| crystal | symmetry | system | method | remark | result |
|---|---|---|---|---|---|
| ReFe2Al | F-43m | on the lattice of MnFe2Al | LDA | - | calculated band gap 0.00 eV |
| NiBaO2 | P3_121 | spins up-up-down | LDA+U | doubtful | energy relative to the parallel start 12.91 meV per Ni atom |
| PtTi3S8 | R-3m | at 4.5 GPa | LDA | doubtful: the gap is so narrow that the bands may be crossed or inverted | calculated band gap 0.02 eV |
| C8H8BrNO2 | P2_1 | +4.5% shear strain between [100] and [010] | r2SCAN+D3(BJ) | - | energy relative to the unstrained cell 0.370 meV/atom; shear stress 0.255 GPa |
| FeLa2LiO6 | R-3 | - | PBEsol+U | not the ground state | largest spin moment on one atom 2.819 μB |
| CoFeV2Ta4 | P4/mmm | - | SevenNet-0 (machine-learned potential) | - | volume 14.9 Å³ per atom |
| CdCuGe2As4 | I-4 | -1.2% biaxial strain in the (001) plane | PBEsol | - | energy relative to the unstrained cell 1.400 meV/atom; mean in-plane stress, positive in tension -0.902 GPa |
| PdAuIn | I4mm | -2.25% uniaxial strain along [001] | r2SCAN | - | density of states within about 0.2 eV of the Fermi level 0.342 states/eV per atom; mean Fermi velocity 10.95 10⁵ m/s; energy relative to the unstrained cell 1.960 meV/atom; uniaxial stress, positive in tension -1.426 GPa |